Compound	Space group	Method	Result
ScNb2C3	Pnma, no. 62	r²SCAN	Re εr at 633 nm wavelength 7.5; ε2 at 633 nm 13
WMo4Al	C2/m	r²SCAN	compression modulus 243 GPa
Li(H2Se)(SeH)	C2/m	r2SCAN+rVV10	NN H–Se separation 1.47 Å; NN Li–Se separation 2.56 Å
Sr2YZrAs4	P2/m, no. 10	r2SCAN+rVV10	volume-normalised absorption cross-section of a small spherical particle in water over 400–700 nm 20 μm²/μm³; volume-normalised absorption cross-section of a small spherical particle in water over 700–1350 nm 8.9 μm²/μm³